Crystal	Space group	System	measured	Theory	Remark	Result
PbCdO3	R-3, No. 148	-	-	hybrid DFT (HSE06)	-	volume 14 Å³/atom
Mo2P3	P-6m2, No. 187	-	-	OFR2	-	volume 15 Å³/atom
Ba3SiS4O	R3m, No. 160	-	-	DFT-PBEsol	-	electron band mass 0.71 mₑ
AlRh2Mn	Fm-3m, No. 225	-	-	DFT (r2SCAN)	-	magnetic moment per atom 1.1 μB per atom
Pt4AgTiCu4	Pmmm	-	-	DFT (r2SCAN)	without LO-TO splitting	highest phonon wavenumber at q = 0 (without LO–TO splitting) 264 cm⁻¹
RaPdO3	P63mc	-	-	DFT (LDA)	-	electron band mass 1.14 mₑ
W3MoN8	P-6m2, No. 187	-	-	hybrid DFT (HSE06)	-	isotropic aggregate VS 4.749 km s⁻¹; θD from the mean sound velocity 743.8 K
barium oxide (BaO)	P63/m, No. 176	-	BaO (Fm-3m): band gap = 4.2 eV (single crystal)	HISS+SOC	-	calculated Eg 2.9 eV
ZnCsAs	P63/mmc, No. 194	-	-	DFT (r2SCAN)	-	D_calc 4.907 g/cm3; ⟨dNN⟩ 2.916 angstrom; lattice parameter a 4.251 angstrom; lattice parameter c 11.81 angstrom; average distance from the Cs site to its 12 nearest neighbors 3.840 angstrom
NiMnTaTi	F-43m, No. 216	+1% biaxial strain in the (001) plane, other dimensions held	-	DFT (r2SCAN)	without LO-TO splitting	highest phonon wavenumber at q = 0 (without LO–TO splitting) 259 cm⁻¹
AlCu2Ag	I4/mmm, No. 139	-	-	MACE-MPA-0 (machine-learned potential)	-	G_VRH 36.86 GPa; VRH-averaged elastic modulus E 99.88 GPa; stiffness matrix element C11 136.3 GPa; stiffness matrix element C12 104.5 GPa; stiffness matrix element C13 103.2 GPa; stiffness matrix element C33 137.6 GPa
diamond (carbon)	-	-	static permittivity = 5.7 (diamond, CVD)	N12	-	static relative permittivity 6
Ir2TiHf	Imma, No. 74	-	-	r2SCAN+SOC	-	N(E) within ~0.4 eV of EF 0.583 states/eV per atom; mixing enthalpy with respect to Cmmm TiIr and Cmmm HfIr 18.17 meV/atom
ZrSi3C4	Amm2, No. 38	-	-	DFT-PBEsol	-	E_f 0.0 eV per atom
NaBrF2	P63/mmc, No. 194	on the lattice of NaClF2	-	hybrid DFT (HSE06)	-	calculated Eg 3.1 eV
Zn3CdSeS2Te	Cm	-	-	hybrid DFT (HSE06)	-	calculated Eg 1.7 eV
Al2VTi3C2	P3m1, No. 156	-	-	MACE-MPA-0 (machine-learned potential)	-	E_f -0.7 eV per atom
Al3GaAsP2Sb	Cm, No. 8	-	-	PET-OMat-S (machine-learned potential)	-	bulk modulus B0 66 GPa
BSiPN4	R3, No. 146	-	-	DFT-PBEsol	-	bulk modulus B0 213 GPa
SrLiAs	P-6m2, No. 187	-	-	DFT (LDA)	-	bulk modulus B0 45 GPa
Rh3WMg2	P4/mmm, No. 123	-	-	DFT-PBEsol	-	N(E) within ~0.2 eV of EF 0.624 states/eV per atom; isotropically averaged Drude plasma energy 5.959 eV; ωp (basal plane) 6.125 eV; ħω_p,c 5.614 eV; ρ0λ averaged over transport directions 8.008 10⁻¹⁶ Ω m²; bulk resistivity × MFP, basal plane 7.576 10⁻¹⁶ Ω m²
Mo3C2P	R32, No. 155	-	-	DFT (LDA)	-	E_f -0.2 eV per atom
LaY2Si6	P6/mmm, No. 191	-	-	PET-OMat-S (machine-learned potential)	without LO-TO splitting	highest phonon wavenumber at q = 0 (without LO–TO splitting) 424 cm⁻¹
Mg2Y6Ga3Si	I4mm	-2.4% biaxial strain in the (001) plane	-	DFT (r2SCAN)	-	softest optical mode frequency at q = 0 (negative if unstable) 78.53 cm⁻¹